Ba₂YInSe₅ (space group Cmc2₁, no. 36), (021) face
functional: r2SCAN
remark: perhaps lowered by a distortion
surface energy γ: 0.51 J m-2

Mg₃SbN (space group Pm3̄m, no. 221), (100) face
functional: r2SCAN+rVV10
remark: may be polar
surface energy γ: 1.31 J m-2

TiSe₃ (space group P2₁/m, no. 11)
functional: HSE06
calculated band gap: 0.52 eV

Y5Pb3 (space group P63/mcm), (0001) surface
functional: r2SCAN
work function Φ: 2.60 eV

ZnAlSbSe (space group R3m), (01-18) surface
functional: r2SCAN+rVV10
surface energy γ: 0.62 J m-2

Sr₂MnAs₂ (space group Ibam, no. 72)
functional: r2SCAN+rVV10
ΔH_f: -1.19 eV per atom

Li₄SrPt (space group Pmma, no. 51)
functional: r2SCAN
density ρ: 3.84 g/cm^3
formation energy with respect to competing phases: 53 meV per atom
E_coh per atom: 2.59 eV per atom
N(E_F): 0.41 per eV per atom

TlSe-type TlInTe₂
functional: r2SCAN
optical dielectric constant: 10.58
frequency of the lowest Γ-point optical mode: 15 1/cm
ω_max(Γ) with LO–TO splitting: 186 1/cm

AlSnO₃ (space group P3̄1m, no. 162)
functional: r2SCAN
B_0: 117 GPa

GaGeO₃ (space group P3̄1m, no. 162)
functional: G0W0 with spin-orbit coupling
calculated band gap: 4.76 eV

Ti₄AlC₃ (space group P6₃/mmc, no. 194)
functional: Meep, on r2SCAN
wire-grid polarisation extinction ratio for 365 nm light: 31.2 dB
WGP transmittance at 365 nm: 65 %

Sc₄CP₂ (space group R3̄m, no. 166)
functional: r2SCAN
net spin moment: 0.00 μB/atom